DFT results

Formula & Space group & Method & Result \\
\hline
CsCuInCl$_6$ & C2 & r2SCAN+rVV10 & electron effective mass at 4° from [101] 7.1 m_0; electron effective mass along [010] 8.4 m_0; electron effective mass at 4° from [10$\bar{1}$] 31 m_0 \\
Sr$_6$PN$_2$Cl$_3$ & C2/m & r2SCAN+rVV10 & effective electron mass at 13° to the c direction 0.55 m_0; m$_e$* at 13° from the (100) plane normal 0.57 m_0; electron effective mass along [010] 0.62 m_0 \\
Sr$_2$NiF$_8$ & C2/m & r2SCAN+U & electron effective mass along [010] 2.8 m_0; electron effective mass at 25° from [101] 22 m_0 \\
NbVCo$_2$Si$_2$ & Pm & r²SCAN & effective mass of electrons along the ab-plane normal 0.32 m_0; electron effective mass along [010] 0.49 m_0; m$_e$*[100] 0.50 m_0 \\
Cs$_3$Cr$_2$Cl$_9$ & P6$_3$/mmc & r2SCAN+U+rVV10 & electron effective mass in the ab plane 5.0 m_0 \\
KAg$_3$Cl$_4$ & I$\bar{4}$2m & r2SCAN+rVV10 & electron effective mass in the ab plane 0.28 m_0; electron effective mass along the c axis 0.52 m_0 \\
La$_5$MgRe$_3$O$_{16}$ & P$\bar{1}$ & r²SCAN & electron effective mass at 15° from [1$\bar{1}$0] 12 m_0; electron effective mass at 11° from [101] 42 m_0 \\
PbRhH$_2$F$_8$ & C2/m & r2SCAN+rVV10 & electron effective mass at 2° from [10$\bar{1}$] 13 m_0; electron effective mass at 12° from [101] 17 m_0; electron effective mass along [010] 34 m_0 \\
chalcopyrite silver aluminum selenide & I$\bar{4}$2d & r²SCAN & electron effective mass in the ab plane 0.18 m_0; electron effective mass along the c axis 0.17 m_0 \\
C$_{28}$H$_{26}$Mn$_2$N$_4$O$_{10}$ & P$\bar{1}$ & r2SCAN+rVV10 & electron effective mass at 6° from [1$\bar{1}$0] 2.0 m_0; electron effective mass at 10° from [110] 4.5 m_0 \\
Bi$_2$GeS$_4$ & R$\bar{3}$m & r2SCAN+rVV10 & electron effective mass in the ab plane 0.18 m_0; electron effective mass along the c axis 9.3 m_0 \\
Cs2HfIBr5 & I4mm & r2SCAN+rVV10 & electron effective mass in the ab plane 2.1 m_0; electron effective mass along the c axis 1.0 m_0 \\